{"formula": "ScInAl2O6", "sg": "R3", "xc": "GGA-PBEsol", "theoretical density [g/cm^3]": 4.989, "mean distance to the closest neighbouring atom [Å]": 1.963, "cell parameter a [Å]": 5.127, "lattice constant c [Å]": 13.59, "average distance between Al and its 6 nearest neighbours [Å]": 1.952}
{"formula": "ordered Mg₁.₅Cd₀.₅PbO₄", "sg": "R3̄m", "xc": "LDA", "theoretical density [g/cm^3]": 7.040, "mean distance to the closest neighbouring atom [Å]": 2.078, "cell parameter a [Å]": 6.248, "lattice constant c [Å]": 15.23, "average distance between Cd and its 6 nearest neighbours [Å]": 2.221, "average distance between Mg and its 6 nearest neighbours [Å]": 2.083}
{"formula": "AlIn₅P₂As₃Sb", "sg": "P1", "xc": "r²SCAN", "theoretical density [g/cm^3]": 5.075, "mean distance to the closest neighbouring atom [Å]": 2.537, "cell parameter a [Å]": 6.997, "lattice parameter b [Å]": 7.376, "lattice constant c [Å]": 7.376, "average distance between Al and its 4 nearest neighbours [Å]": 2.481}
{"formula": "Mg4ZnCdO6", "sg": "Pm", "xc": "GGA-PBEsol", "theoretical density [g/cm^3]": 5.106, "mean distance to the closest neighbouring atom [Å]": 2.116, "cell parameter a [Å]": 5.288, "lattice parameter b [Å]": 3.046, "lattice constant c [Å]": 7.491, "conventional unit-cell parameter β [°]": 90.17}
{"formula": "ordered Al₀.₂₅Ga₀.₇₅P₀.₇₅As₀.₂₅", "sg": "Amm2", "xc": "GGA-PBEsol", "theoretical density [g/cm^3]": 4.020, "mean distance to the closest neighbouring atom [Å]": 2.370, "cell parameter a [Å]": 3.893, "lattice parameter b [Å]": 7.787, "lattice constant c [Å]": 11.01, "average distance between Ga and its 4 nearest neighbours [Å]": 2.384}
{"formula": "Hf₂TiCo₃Ge₂Si", "sg": "Pm", "xc": "GGA-PBEsol", "theoretical density [g/cm^3]": 9.962, "mean distance to the closest neighbouring atom [Å]": 2.454, "cell parameter a [Å]": 6.148, "lattice parameter b [Å]": 3.802, "lattice constant c [Å]": 6.156, "conventional unit-cell parameter β [°]": 119.0}
{"formula": "InAl₂N₃ (indium aluminum nitride)", "sg": "Cm", "xc": "GGA-PBEsol", "theoretical density [g/cm^3]": 4.847, "mean distance to the closest neighbouring atom [Å]": 1.927, "cell parameter a [Å]": 16.93, "lattice parameter b [Å]": 3.233, "lattice constant c [Å]": 5.278, "conventional unit-cell parameter β [°]": 90.26}
{"formula": "ordered LuTa₀.₅Nb₀.₅O₄", "sg": "P2", "xc": "GGA-PBE", "theoretical density [g/cm^3]": 8.242, "mean distance to the closest neighbouring atom [Å]": 1.976, "lattice parameter b [Å]": 5.727, "lattice constant c [Å]": 5.250, "conventional unit-cell parameter β [°]": 93.83}